Computed values

- otherwise unpassivated InP(110) surface, reaction Cl* + H* → HCl(g) (recombinative desorption) at two top atoms that face each other across a trough (In-Cl and P-H), surface cell area 1.47 nm²: r²SCAN+rVV10 (remark: the saddle may be that of another motion) zero-point energy correction to the activation energy -0.03 eV
- otherwise clean AlN(10-10), reaction OH* → O* + H* (decomposition of an adsorbed fragment; the group's H moves to a surface N atom that is three or more bonds from its site, and its O atom bonds to a surface Al atom that is two bonds from its site) at two bonded surface atoms (Al-OH and N-H), 1.23 nm² cell: r²SCAN+rVV10 ZPE correction to the activation barrier -0.10 eV, zero-point correction to the reaction energy 0.02 eV
- amorphous Al2O3 surface with an F coverage of 7.2 nm⁻², ligand transfer F* + Al(C2H5)3 → C2H5* + AlF(C2H5)2, which hands C2H5 to a top Al atom (originally bonded to 2 O and 2 F), surface unit cell of 1.11 nm²: r²SCAN+rVV10 (remark: one patch of a glass that a learned potential made; the surface is metastable, as it has a lower form) difference in zero-point energy between the transition state and the adsorbed state (TS minus adsorbed) -0.02 eV, ΔZPE‡ (separated reactants → TS) 0.05 eV, zero-point energy contribution to the adsorption energy prior to reaction 0.07 eV, ZPVE correction to ΔE_rxn (separated products relative to separated reactants) 0.02 eV
- α-cristobalite SiO2(101) with 4.9 single silanols per nm², reaction Ta-O-H* + SiH3(NiPr2) → Ta-O-SiH3* + HNiPr2 (next cycle's ligand exchange; following O-H* + TaCl5 → O-TaCl4* + HCl and then O-TaCl4* + H2O → O-TaCl3(OH)* + HCl and then O-TaCl3(OH)* + H2O → O-TaCl2(OH)2* + HCl and then O-TaCl2(OH)2* + H2O → O-TaCl(OH)3* + HCl and then O-TaCl(OH)3* + H2O → O-Ta(OH)4* + HCl; the grafted Ta is bonded to one O and one OH of the surface), 1.63 nm² cell: r²SCAN+rVV10 (remark: the saddle covers only a later part of the step) zero-point correction to the activation barrier (from the start of the path) 0.04 eV, zero-point vibrational energy (ZPVE) correction to the transition state energy with respect to the isolated reactants 0.11 eV